Relaxed structures from a DFT study of the gas-phase oxidative addition Ru(cymene) + Si2H6 → Ru(cymene)(SiH3)2; cymene: p-cymene

They can include metastable forms and fragments. Learned potentials proposed many of the starting structures.

A free molecule (10 C, 20 H, 1 Ru and 2 Si atoms, triplet), relaxed in ωB97X-D3(BJ):
33
pbc="F F F"
Ru 0.487 -1.003 -0.105
C 3.258 0.869 1.035
H 3.962 0.216 0.499
H 3.207 0.534 2.08
H 3.659 1.895 1.018
C 1.899 0.832 0.391
C 0.717 0.911 1.159
H 0.784 0.957 2.248
C -0.566 0.881 0.544
H -1.454 0.937 1.176
C -0.701 0.856 -0.873
C -2.067 0.915 -1.531
H -1.906 0.741 -2.609
C -2.678 2.312 -1.361
H -2.01 3.094 -1.753
H -3.638 2.38 -1.896
H -2.87 2.531 -0.298
C -3.003 -0.182 -1.013
H -3.224 -0.054 0.058
H -2.556 -1.18 -1.142
H -3.961 -0.155 -1.557
C 0.476 0.708 -1.638
H 0.405 0.627 -2.725
C 1.756 0.649 -1.01
H 2.65 0.507 -1.622
Si 2.168 -2.516 0.625
H 1.973 -3.982 0.425
H 2.612 -2.353 2.044
H 3.398 -2.187 -0.18
Si -0.441 -2.241 1.682
H 0.15 -3.488 2.254
H -1.804 -2.648 1.2
H -0.682 -1.363 2.873

The reactants' complex (10 C, 20 H, 1 Ru and 2 Si atoms, triplet), relaxed in ωB97X-D3(BJ):
33
pbc="F F F"
Ru -1.35 1.624 1.706
C -0.901 3.447 -1.199
H -1.968 3.468 -1.467
H -0.655 4.393 -0.695
H -0.319 3.402 -2.136
C -0.586 2.264 -0.32
C -1.316 1.043 -0.445
H -2.138 0.979 -1.163
C -0.989 -0.097 0.354
H -1.569 -1.014 0.232
C 0.079 -0.043 1.303
C 0.498 -1.256 2.116
H 1.021 -0.868 3.007
C 1.493 -2.109 1.316
H 1.854 -2.961 1.914
H 1.017 -2.508 0.406
H 2.365 -1.513 1.004
C -0.685 -2.095 2.604
H -1.418 -1.47 3.138
H -0.34 -2.888 3.286
H -1.205 -2.589 1.767
C 0.809 1.18 1.426
H 1.632 1.242 2.142
C 0.481 2.317 0.629
H 1.054 3.241 0.742
Si 1.193 -0.047 -2.608
H 1.646 0.169 -1.215
H 0.662 1.224 -3.169
H 2.371 -0.448 -3.429
Si -0.416 -1.729 -2.773
H -1.793 -1.207 -2.575
H -0.172 -2.801 -1.771
H -0.353 -2.346 -4.127

The reactants' complex (10 C, 20 H, 1 Ru and 2 Si atoms, triplet), relaxed in ωB97X-V:
33
pbc="F F F"
Ru -1.314 1.643 1.715
C -0.949 3.438 -1.186
H -2.023 3.464 -1.431
H -0.686 4.389 -0.695
H -0.388 3.382 -2.136
C -0.62 2.259 -0.302
C -1.363 1.04 -0.398
H -2.206 0.976 -1.095
C -1.025 -0.095 0.405
H -1.617 -1.01 0.308
C 0.067 -0.04 1.329
C 0.492 -1.254 2.143
H 1.106 -0.87 2.979
C 1.379 -2.176 1.292
H 1.749 -3.03 1.886
H 0.811 -2.579 0.435
H 2.251 -1.632 0.891
C -0.685 -2.023 2.75
H -1.331 -1.354 3.343
H -0.322 -2.829 3.409
H -1.309 -2.495 1.971
C 0.813 1.179 1.418
H 1.657 1.241 2.113
C 0.473 2.313 0.618
H 1.059 3.234 0.707
Si 1.277 -0.025 -2.675
H 1.688 0.162 -1.261
H 0.725 1.251 -3.208
H 2.485 -0.372 -3.477
Si -0.29 -1.75 -2.913
H -1.666 -1.308 -2.561
H 0.068 -2.908 -2.047
H -0.307 -2.221 -4.327
